According to DFT (r2SCAN), CsV3Sn3Sb2 (P3m1, trigonal) has a decomposition energy (negative if stable) of 48 meV/atom and a total DOS at the Fermi energy of 0.40 per eV per atom.

According to r²SCAN+rVV10, Mg(OH)2·H2O (P1, triclinic) has a decomposition energy (negative if stable) of 26 meV/atom.

At the r²SCAN+rVV10 level, ordered ReSe1.5S0.5 (P-1, triclinic) shows a decomposition energy (negative if stable) of 25 meV/atom and an E_coh per atom of 5.03 eV/atom.

At the r²SCAN+U level, CdNiF5 (C2/c) shows a decomposition energy (negative if stable) of 26 meV/atom.